DFT results

Boltzmann equation in r2SCAN+U run on CaVP4O12 [C2/c, no. 15] finished: coherence fraction κ_C/κ_L at room temperature (r2SCAN+U, BTE) = 43.20 %, average frequency-normalised phonon broadening at room temperature at the r2SCAN+U level = 5.6 %
Boltzmann equation in r2SCAN+U run on K2Ti4O9 [P21/m, no. 11] finished: coherence fraction κ_C/κ_L at room temperature (r2SCAN+U, BTE) = 18.00 %, ratio of κ_ph along the most conductive direction to that along the least conductive (300 K, Boltzmann equation, r²SCAN+U) = 4.42, lowest directional κ_L at room temperature (r2SCAN+U, phonon BTE) = 1.19 W/(m·K), r2SCAN+U BTE mode-averaged phonon linewidth normalized by frequency at room temperature = 2.60 %, κ_l,avg at room temperature from r²SCAN+U = 3.10 W/(m·K)
Boltzmann equation in r2SCAN+U run on Mo2O3 [Pbcn, no. 60] finished: coherence fraction κ_C/κ_L at room temperature (r2SCAN+U, BTE) = 1.38 %, r2SCAN+U BTE mode-averaged phonon linewidth normalized by frequency at room temperature = 0.77 %
Boltzmann equation in r2SCAN+U run on MgMnF4 [P2/c, no. 13] finished: coherence fraction κ_C/κ_L at room temperature (r2SCAN+U, BTE) = 8.53 %, r2SCAN+U BTE mode-averaged phonon linewidth normalized by frequency at room temperature = 2.15 %
Boltzmann equation in r2SCAN+U run on columbite-type NiV2O6 finished: coherence fraction κ_C/κ_L at room temperature (r2SCAN+U, BTE) = 12.18 %, r2SCAN+U BTE mode-averaged phonon linewidth normalized by frequency at room temperature = 2.01 %
Boltzmann equation in r2SCAN+U run on Pt2TiO6 [Pnnm, no. 58] finished: coherence fraction κ_C/κ_L at room temperature (r2SCAN+U, BTE) = 2.22 %, ratio of κ_ph along the most conductive direction to that along the least conductive (300 K, Boltzmann equation, r²SCAN+U) = 2.96, lowest directional κ_L at room temperature (r2SCAN+U, phonon BTE) = 13.95 W/(m·K), r2SCAN+U BTE mode-averaged phonon linewidth normalized by frequency at room temperature = 1.69 %, κ_l,avg (300 K, phonon BTE, r2SCAN+U) = 24.07 W/(m·K)
Boltzmann equation in r2SCAN+U run on Cu5V2O8 [P21/c, no. 14] finished: coherence fraction κ_C/κ_L at room temperature (r2SCAN+U, BTE) = 21.88 %, r2SCAN+U BTE mode-averaged phonon linewidth normalized by frequency at room temperature = 4.35 %
Boltzmann equation in r2SCAN+U run on Ag2TiO3 [P63, no. 173] finished: coherence fraction κ_C/κ_L at room temperature (r2SCAN+U, BTE) = 24.78 %, ratio of κ_ph along the most conductive direction to that along the least conductive (300 K, Boltzmann equation, r²SCAN+U) = 1.08, lowest directional κ_L at room temperature (r2SCAN+U, phonon BTE) = 1.88 W/(m·K), r2SCAN+U BTE mode-averaged phonon linewidth normalized by frequency at room temperature = 3.48 %, κ_l,avg at room temperature from r²SCAN+U = 1.98 W/(m·K)
Boltzmann equation in r2SCAN+U run on Cs4KNiO4 [Pbca, no. 61] finished: coherence fraction κ_C/κ_L at room temperature (r2SCAN+U, BTE) = 53.86 %, r2SCAN+U BTE mode-averaged phonon linewidth normalized by frequency at room temperature = 6.53 %
Boltzmann equation in r2SCAN+U+rVV10 run on β-TiCl3 finished: coherence fraction κ_C/κ_L at room temperature (r2SCAN+U, BTE) = 2.28 %, r2SCAN+U BTE mode-averaged phonon linewidth normalized by frequency at room temperature = 3.34 %
Boltzmann equation in r2SCAN+U run on BaCuAs2O7 [P21/c] finished: coherence fraction κ_C/κ_L at room temperature (r2SCAN+U, BTE) = 20.00 %, r2SCAN+U BTE mode-averaged phonon linewidth normalized by frequency at room temperature = 2.40 %
Boltzmann equation in r2SCAN+U run on HfVO3 [Pna21, no. 33] finished: coherence fraction κ_C/κ_L at room temperature (r2SCAN+U, BTE) = 3.00 %, r2SCAN+U BTE mode-averaged phonon linewidth normalized by frequency at room temperature = 1.40 %